Computed values

crystal & system & method & remark & TS energy shift, covered minus clean surface, gas-referenced [eV] \\
\hline
conversion of adsorbed dicarbonyl(cyclopentadienyl)ethylruthenium to Ru(CH3CH)Cp(CO)2* + H* on Ru(10-15) precovered by 8.9 NH per nm² & supercell area of 1.69 nm² & rev-vdW-DF2 & this method missed its lab check on clean surfaces' barriers; it binds differently on the clean surface & 1.32 \\
formation of C* and H* from surface-bound CH on the (111) facet of Ir with preadsorbed O at an areal density of 9.7 nm⁻² & supercell area of 1.03 nm² & RPBE//rev-vdW-DF2 & the barrier may be too high, as the path starts above the reactants' lowest state; the layer rearranges into a higher form than its reference, and a lower one may exist; the search may have missed a lower arrangement of the layer & 1.71 \\
the reaction H2O2* → OOH* + H* on Rh(111) precovered with 3.0 CH2CHCH2 per nm² & 1.01 nm² cell & RPBE//rev-vdW-DF2 & a reactant or product has no intact minimum; the clean surface's value is doubtful & 0.22 \\
AlH3(N(CH3)3)* → AlH3* + N(CH3)3* on Mo(110) precovered with 10.7 O per nm² & supercell area of 1.12 nm² & rev-vdW-DF2 & this method missed its lab check on clean surfaces' barriers; the layer has a lower arrangement that the search missed; the layer rearranges into a higher form than its reference, and a lower one may exist; the clean surface was searched harder than the layer; only an estimate, as no saddle converged; further bonds break past the saddle & 0.69 \\